DFT results

hybrid DFT (HSE06) predicts that the F_i defect in GaInO4Zn (No. 160) has a nearest-neighbour F–In distance, charge state +1 of 2.13 Å, a nearest-neighbour F–O distance, charge state 0 of 2.06 Å and a nearest-neighbour F–Ga distance, charge state -1 of 1.97 Å.
DD-RSH-CAM gives the F_Sb defect in InSb-I a nearest-neighbour F–In distance, charge state +2 of 2.21 Å, a F dopant offset from the lattice site at q = +2 of 1.04 Å, a nearest-neighbour F–In distance, charge state 0 of 2.21 Å and a F dopant offset from the lattice site at q = 0 of 1.27 Å.
DFT (r2SCAN) predicts that F on O's site in bixbyite In2O3 (Ia-3) has a nearest-neighbour F–In distance, charge state +1 of 2.24 Å and a F dopant offset from the lattice site at q = +1 of 0.09 Å.
DD-RSH-CAM gives the F_P defect in ZB InP a nearest-neighbour F–In distance, charge state +2 of 2.23 Å, a F dopant offset from the lattice site at q = +2 of 0.69 Å, a nearest-neighbour F–In distance, charge state 0 of 2.16 Å and a F dopant offset from the lattice site at q = 0 of 1.18 Å.